BaLaNiS3 [Cmcm]; r²SCAN+rVV10; me*: 2.40 m_0
Sr2HfO4 [Pbam]; DFT (r2SCAN); me*: 0.60 m_0
Sr2Pb7O16 [R-3]; DFT (r2SCAN); me*: 0.16 m_0
BiCuTeO6 [P2/c]; DFT (r2SCAN); me*: 4.50 m_0
CsLiPuBr6 [P-31c]; r²SCAN+rVV10; me*: 24.00 m_0
Tl3Bi2NpTe6 [C2/m]; r²SCAN+rVV10; me*: 0.24 m_0
K2ZnSnSe4 [I-42m]; r²SCAN+rVV10; me*: 0.59 m_0
AgBSe2 [P-1]; r²SCAN+rVV10; me*: 0.36 m_0
ordered Mg0.5Zn0.5S [R3m]; DFT (r2SCAN); me*: 0.23 m_0
CsSrPS4 [P2_1/m]; r²SCAN+rVV10; me*: 0.73 m_0
Sr7GeN6 [Pbcn]; DFT (r2SCAN); me*: 0.32 m_0
Tl2UPuBr8 [P2/m]; r²SCAN+U; me*: 25.00 m_0